DFT results

We ran HISS on a Ga dangling bond (backed by three N) near the interface of Al2O3 on Al0.25Ga0.75N(0001) (0.9 Å into the Al0.25Ga0.75N from interface 1, the Ga face, (0001), of Al0.25Ga0.75N against Al2O3, total charge 0, reaction: Ga-H + NH3 → Ga-NH2 + H2) (remark: one path at one site in one model; an end point may not be fully relaxed; not checked against measurements) and found that its reverse barrier is 0.70 eV.
When vacant O site near the junction of HfO$_2$ with the (001) surface of Si (6.5 Å into the amorphous HfO2 from interface 1, the upper (001) face of Si against HfO2, total charge +2, reaction: H in the O vacancy + H on a nearby anion → the vacancy + H2) is calculated with r2SCAN (remark: one path at one site in one model; the end was held apart, and is no minimum; the H2 is bound to the site; a doubtful saddle; no saddle lies above both ends; not checked against measurements), the reverse barrier is 0.00 eV.
When near-interface Si dangling bond (back bonds: 2 Si, 1 O) in HfSiO$_4$ on Si(001) (0.7 Å into the Si from interface 1, the upper (001) face of Si against HfSiO4, total charge 0, reaction: Si-H + HCl → Si-Cl + H2) is calculated with r2SCAN (remark: one path at one site in one model; the products have a lower arrangement; not checked against measurements), the reverse barrier is 1.50 eV and the reaction energy (final less initial state) is -0.80 eV.
We ran r2SCAN+rVV10 on the etch step Br(g) → Br (on its neighbour Ge), with none of the surface's bonds parted (the first reaction of Br• near the Ge-Ge back bond of (*Ge)GeBr3; once the site has reacted with 2 HBr) on Ge(100)-(2×1) surface with every surface dimer terminated by one H per atom (1.28 nm² surface cell) (remark: this method missed its lab check on barriers; a barrierless path may exist; a lower path may exist; another bond may react more easily; its electronic state is in doubt; semilocal DFT tends to lower or remove radicals' barriers; the etchant has already bound at the start; the saddle covers only part of the step; the saddle may be that of another motion) and found that its reverse barrier is 0.07 eV.
When the etch step *WOF3 + *F → WOF4(g) (the W is an adatom, and takes F from the terrace) on W(110) bearing 3.5 terrace F per nm² (1.13 nm² surface cell) is calculated with RPBE//r2SCAN+rVV10 (remark: not checked against measurements; a higher saddle may lie on the way), the reverse barrier (from the adsorbed products) is 0.29 eV.
We ran r2SCAN+rVV10 on the reaction MoOCl4 → MoOCl3* + Cl* (dissociative adsorption) on bare Pt(111) (1.07 nm² cell) (remark: this method missed its lab check on barriers; a barrierless path may exist; a higher saddle may lie on the way; its electronic state is in doubt; the path was followed in a higher electronic state; the saddle covers only a later part of the step; the saddle covers only part of the step) and found that its reverse barrier is 0.33 eV.
When the etch step *Al + *NH2 + HF(g) → *Al-F + NH3(g) (HF turning NH2 into NH3; once the site has reacted with 1 HF) on AlN(10-10), with one F on each top Al and one H on each top N (0.93 nm² cell) is calculated with rev-vdW-DF2//r2SCAN+rVV10 (remark: not checked against measurements; a higher saddle may lie on the way; the saddle covers only a later part of the step; the saddle covers only part of the step), the reverse barrier (from the adsorbed products) is 1.61 eV.
We ran r2SCAN on an O vacancy near the o-Hf$_{0.5}$Zr$_{0.5}$O$_2$(100)/a-Al$_2$O$_3$ interface (1.3 Å into the amorphous Al2O3 from interface 1, total charge 0, reaction: the O vacancy + H2 → 2 H on its cations) (remark: one path at one site in one model; the H2 is bound to the site; not checked against measurements) and found that its reverse barrier is 2.17 eV.
We ran r2SCAN on a vacant O site near the interface of SiO$_2$ on the (001) surface of Si$_{0.75}$Ge$_{0.25}$ strained to Si (5.7 Å into the amorphous SiO2 from interface 1, total charge 0, reaction: Si-Si + HF → Si-F + H-Si) (remark: one path at one site in one model; not checked against measurements) and found that its reverse barrier is 3.76 eV.
We ran HSE06-D3(BJ)//r2SCAN+rVV10 with a ωB97M-V cluster correction on the etch step (*O)2Si(OH)2 + H2O(g) → (*O)Si(OH)3 + *OH (H2O breaking the Si-O back bond, with a neighbouring group of the surface as the proton's relay; once the site has reacted with 1 H2O) on amorphous SiO$_2$ surface bearing 1.4 free OH groups per square nanometer (Si site with initial Si-O bond lengths of 1.61, 1.63, 1.63 and 1.64 Å, cleavage of the 1.63 Å bond, 1.45 nm² surface cell) (remark: r2SCAN+rVV10 missed its lab check on barriers; a higher saddle may lie on the way; one patch of a glass that a learned potential made; one site of one small amorphous model; other bonds change too; the saddle covers only a later part of the step; the saddle covers only part of the step; the surface is metastable, as it has a lower form) and found that its reverse barrier (from an intermediate) is 1.16 eV.
When an O vacancy near the interface of monoclinic HfO2(001) on amorphous SiO2 (0.5 Å into the monoclinic HfO2 from interface 2, total charge 0, reaction: the O vacancy + H2 → 2 H on its cations) is calculated with HISS (remark: one path at one site in one model; not checked against measurements), the reverse barrier is 2.59 eV.
We ran r2SCAN+rVV10 on the etch step (*N)2(*NH)Si(NH2) + HF(g) → (*N)(*NH)SiF(NH2) + *NH (HF breaking the Si-N back bond (to *N), with a neighbouring group of the surface as the proton's relay) on β-Si$_3$N$_4$(0001) surface with 6.0 NH$_2$ and 6.0 NH groups per nm² (1.50 nm² surface cell) (remark: this method missed its lab check on barriers) and found that its reverse barrier is 1.47 eV.
When the reaction O-Hf(NMe2)3* + H2O → O-Hf(NMe2)2(OH)* + HNMe2 (co-reactant's ligand exchange; following O-H* + Hf(NMe2)4 → O-Hf(NMe2)3* + HNMe2; the grafted Hf is bonded to one O and one OH of the surface) on OH-covered a-InGaZnO$_4$ with 6.9 OH nm⁻² (1.16 nm² surface cell) is calculated with RPBE//r2SCAN+rVV10 (remark: r2SCAN+rVV10 missed its lab check on barriers; a barrierless path may exist; a higher saddle may lie on the way; one patch of a glass that a learned potential made; other bonds change too; the saddle covers only a later part of the step; the saddle covers only part of the step), the reverse barrier (from the adsorbed products) is 0.77 eV.
We ran RPBE//r2SCAN+rVV10 on the etch step F(g) → F (on the site's own Sn), with none of the surface's bonds parted (the first reaction of F• near the Sn-Si back bond of (*Si)2SnF2; once the site has reacted with 1 F2; Sn in place of the reacting Si atom) on Si(100)-(2×1) surface with every surface dimer terminated by one F per atom (1.18 nm² surface cell) (remark: r2SCAN+rVV10 missed its lab check on barriers; a barrierless path may exist; another bond may react more easily; its electronic state is in doubt; semilocal DFT tends to lower or remove radicals' barriers; the etchant has already bound at the start; the saddle covers only part of the step; the saddle may be that of another motion) and found that its reverse barrier is 0.14 eV.
We ran ωB97M-V//r2SCAN+rVV10 on the etch step *HfBr + HBr(g) → *HfBr-Br + H (on 1 O), where Br is shared with Hf (HBr splitting its H-Br bond; once the site has reacted with 1 HBr) on bare (-111) surface of monoclinic HfO$_2$ (1.31 nm² surface cell) (remark: not checked against measurements; the product isn't quite the equation's; the saddle may be that of another motion) and found that its reverse barrier (from an intermediate) is 0.68 eV.
We ran HSE06 on an O vacancy near the interface of amorphous Al2O3 on amorphous SiO2 (0.5 Å into the amorphous SiO2 from interface 1, total charge +2, reaction: H in the O vacancy + H on a nearby anion → the vacancy + H2) (remark: one path at one site in one model; an end point may not be fully relaxed; the products have a lower arrangement; not checked against measurements) and found that its reverse barrier is 0.27 eV and its reaction energy (final less initial state) is 1.23 eV.
We ran r2SCAN on an As• defect bonded to one each of Al, Ga and In near the Al$_2$O$_3$/In$_{0.5}$Ga$_{0.5}$As(001) (As-terminated) interface (1.0 Å into the In0.5Ga0.5As from interface 2, the lower As-terminated (001) face of In0.5Ga0.5As against Al2O3, total charge +1, reaction: As-H + H in a bond of the channel → bare As + H2) (remark: one path at one site in one model; the bonds that change differ from those named; the climb out of an intermediate well exceeds this barrier; more than one step, with one saddle converged; not checked against measurements) and found that its reverse barrier is 0.73 eV.
We ran r2SCAN on a Si dangling bond (backed by two Si and one Ge) near the interface of SiO2 on Si0.5Ge0.5(001) strained to Si (0.8 Å into the Si0.5Ge0.5 from interface 2, total charge 0, reaction: Si• + NH3 → Si-NH2 + H) (remark: one path at one site in one model; the bonds that change differ from those named; the released atom ends up bonded, not free; not checked against measurements) and found that its reverse barrier is 0.88 eV.
When the etch step Br2(g) → Br (on 1 O) + Br (on 2 Zr), with the surface's O-Zr and Zr-O formed, and O-Zr and Zr-O parted (Br2 breaking its Br-Br bond) on bare (001) surface of monoclinic ZrO$_2$ (1.07 nm² surface cell) is calculated with rev-vdW-DF2//r2SCAN+rVV10 (remark: not checked against measurements; a higher saddle may lie on the way; the saddle covers only a later part of the step; the saddle covers only part of the step; the saddle may be that of another motion; the surface is metastable, as it has a lower form), the reverse barrier is 0.23 eV.
We ran HSE06 on an O vacancy near the interface of SiO2 on the polar faces of Al0.25Ga0.75N (5.9 Å into the amorphous SiO2 from interface 1, the metal face, (0001), of Al0.25Ga0.75N against SiO2, total charge 0, reaction: among the atoms of Si-Si + a free H atom, a step that forms Si-H) (remark: one path at one site in one model; a more direct path may be much lower; a doubtful saddle; no saddle lies above both ends; not checked against measurements) and found that its reverse barrier is 3.23 eV.
We ran RPBE//r2SCAN+rVV10 on the etch step (*Ge)2SiCl2 + Cl(g) → (*Ge)SiCl3 + *Ge• (Cl• breaking the Si-Ge back bond, from the Si side; once the site has reacted with 1 Cl2) on Cl-terminated Si$_{0.5}$Ge$_{0.5}$(100)-(2×1) surface with one Cl per dimer atom (initial first coordination shell of one Si: Cl at 2.03, 2.09 Å and Ge at 2.37, 2.43 Å, in-plane cell area 1.22 nm²) (remark: r2SCAN+rVV10 missed its lab check on barriers; a higher saddle may lie on the way; includes the strain of a crowded layer; one random arrangement of the alloy; semilocal DFT tends to lower or remove radicals' barriers; the path was followed in a higher electronic state; the saddle covers only a later part of the step; the saddle covers only part of the step; the saddle may be that of another motion) and found that its reverse barrier is 1.97 eV.
When a silicon dangling bond with two O back-bonds and one Si back-bond near the SiO$_2$/Si(111) interface (1.4 Å into the amorphous SiO2 from interface 1, total charge +1, reaction: Si-H + H in a bond of the channel → bare Si + H2) is calculated with HISS (remark: one path at one site in one model; the same calculation in HSE06 missed its lab check), the reverse barrier is 1.23 eV.
We ran r2SCAN+rVV10 on the ligand transfer O* + SOF2 → O-SOF* + F*, which hands F to a top Mg atom (originally bonded to 5 O) on clean MgO(100) surface (1.41 nm² surface cell) (remark: not checked against measurements; its electronic state is in doubt; other bonds change too; the saddle may be that of another motion) and found that its reverse barrier is 0.95 eV.
We ran HSE06 on near-interface Ge dangling bond (back bonds: 2 Ge, 1 O) in HfO$_2$ on Ge(001) (0.4 Å into the Ge from interface 2, the lower (001) face of Ge against HfO2, total charge 0, reaction: Ge-H + H2O → Ge-OH + H2) (remark: one path at one site in one model; an end point may not be fully relaxed; may include a change elsewhere in the stack; the climb out of an intermediate well exceeds this barrier; more than one step, with one saddle converged; not checked against measurements) and found that its reverse barrier is 0.40 eV.